Computed values

orthorhombic VFePt2 [Pmmn], (100)-oriented surface, slab thickness = 4.3 Å by r2SCAN (remark: doubtful: it includes the strain energy of another functional's geometry) => surface formation energy 1.87 J m⁻²
trigonal PtCuAl [P-3m1], neutral aluminum-site vacancy, supercell size: 36 atoms, reference: pure elements by PET-OMat-S (machine-learned potential) => formation energy 2.27 eV
CuIn3As2Te2 [P-4m2] by HSE06+SOC => calculated largest energy gap near the Fermi level 0.434 eV, calculated HOMO-LUMO energy gap ΔE_HL 0.434 eV
tetragonal Ca5Zn4Ga [P4/mmm], (101)-oriented surface, slab thickness = 7.1 Å by HSE06 => E_vac − E_F 3.11 eV
monoclinic AuSn4Sb [C2/c], (001)-oriented surface, slab thickness = 8.8 Å by PBEsol => surface formation energy 0.44 J m⁻²
ZnIrF6 [R-3], neutral Zn-on-Ir antisite, 32-atom cell, from the pure elements by r2SCAN => formation energy -1.10 eV
PtRh2CoAl4 [C2/m] by PBEsol (remark: doubtful: the cells may differ in a second way, such as a distortion that only some of them made, so their differences needn't come from the stated change) => density of states within about 0.4 eV of the Fermi energy 0.345 states/eV per atom
Ba3CaFe2O9 [P-3m1] by PBEsol+SOC => maximum local spin moment 2.215 μB, magnitude of the largest atomic orbital magnetic moment 0.002 μB